At the SevenNet-l3i5 (machine-learned potential) level, the neutral selenium self-interstitial (Seᵢ) in Bi₂O₂Se (bismuth oxyselenide) (space group #139) (25-atom supercell, elemental reference states) shows a formation energy of 1.81 eV.
According to PBEsol, a neutral arsenic antisite on the cobalt site (As_Co) in CoAs₂ (cobalt diarsenide) (space group #2) (36-atom host supercell, Co-rich regime) has a formation energy of 3.86 eV.
According to PBEsol, the (10-10) surface of hcp Pd (space group P63/mmc) (9.4 Å film) has a work function Φ of 5.30 eV. Measurements on Pd (Fm-3m) find a work function of 5 eV (polycrystal, preferred literature value).
At the PBE level, a (100) slab of PbFCl-type BaFI (13.8 Å thick film) shows an E_vac − E_CBM of 0.83 eV.
At the r²SCAN level, Nb substituting for Zr in ZrSi2 (space group C2/c) (1 in 10) shows a N(E) within ~0.4 eV of E_F of 0.270 states/eV per atom.
According to r²SCAN, the neutral nitrogen vacancy (V_N) (next to 5 Nb and 1 Zr) in zirconium tantalum niobium nitride (ZrTa₂Nb₃N₆) (space group #8) (36-atom supercell) has a N(E) within ~0.4 eV of E_F of 0.283 states/eV per atom.
According to SevenNet-l3i5 (machine-learned potential), vanadium niobium tantalum carbide (V₂NbTa₂C₅) (space group #71) has a compression modulus of 300 GPa.
At the LDA level, a (001)-cut slab of In (indium metal) (ca. 7 Å thick, outermost indium exchanged for silver) shows a N(E) within ~0.2 eV of E_F of 0.317 states/eV per atom.